{"formula": "gaseous ScS", "case": "name: scandium monosulfide", "xc": "binary-encounter-Bethe (BEB) theory on G0W0 levels//ωB97X-D3(BJ)", "remark": "not checked against measurements", "total electron-impact ionization cross section at 50 eV [Å²]": 10.1, "total electron-impact ionization cross section at 70 eV [Å²]": 9.81, "total electron-impact ionization cross section at 100 eV [Å²]": 8.98, "total electron-impact ionization cross section at 200 eV [Å²]": 6.61, "total electron-impact ionization cross section at 500 eV [Å²]": 3.68, "total electron-impact ionization cross section at 1000 eV [Å²]": 2.19}
{"formula": "the reaction Rh(CH2CHCH2)(CO)2* → Rh(CO)2* + CH2CHCH2* on Rh(111) precovered with 7.9 CO per nm²", "case": "1.01 nm² cell", "xc": "RPBE//rev-vdW-DF2", "remark": "the barrier may be too high, as the path starts above the reactants' lowest state; the layer rearranges into a higher form than its reference, and a lower one may exist; a lower path may have been missed", "energy of the transition state relative to the gas-phase reactant [eV]": 1.86}
{"formula": "Cl elimination from adsorbed SiHCl3 to adsorbed SiHCl2 on Si-terminated RhSi(011) (MnP-type, lattice axes b < a < c) carrying 10.1 F/nm²", "case": "simulation cell of 1.58 nm² in the surface plane", "xc": "harmonic transition-state theory on r2SCAN+rVV10//rev-vdW-DF2", "remark": "the same calculation in rev-vdW-DF2 missed its lab check on clean surfaces' barriers; the layer has a lower arrangement that the search missed; the surface itself rearranges; counts from the reactant's rearranged layer; the top may be too high, as its layer is in a higher form than the reactant's; may include a further rebuilding of the surface", "log10 of the reaction probability per collision from the gas (300 °C, if the layer doesn't block it)": -17.4}
{"formula": "hafnium at the coincidence-lattice interface of copper (111) with the titanium-terminated (111) face of TiN", "case": "one impurity atom per 0.66 nm², near-coincidence match of 4:3 surface cells, in-plane rotation 30°, misfit accommodated by straining TiN -2.4% and -2.4%", "xc": "r²SCAN", "remark": "not checked against measurements; an idealized interface, with no sites tried inside the TiN; the conductor would break within itself first", "free-surface segregation energy from a substitutional site in bulk Cu (negative if bound) (solute on the Cu fracture surface) [eV]": -0.10}